Calculated properties

monoclinic HfO2 [P21/c], Te on O's site, on the O site with 4 Hf neighbours at a mean 2.20 Å, net spin 0 μB at charge +6 and 1 μB at charge +5 by DD-r2SCAN (remark: it has rearranged away from the named sites; one charge is never the lowest (negative U); an unsure charge correction) => ΔQ in the one-dimensional configuration coordinate diagram (+6/+5) 6.88 amu^½ Å, largest atom displacement on changing charge state, +6/+5 1.03 angstrom
beta-silicon nitride [P6$_3$/m], interstitial Ir atom, net spin 0 μB at charge -1 and 1 μB at charge -2 by DD-r2SCAN (remark: one charge is never the lowest (negative U)) => ΔQ in the one-dimensional configuration coordinate diagram (-1/-2) 9.26 amu^½ Å, largest atom displacement on changing charge state, -1/-2 0.56 angstrom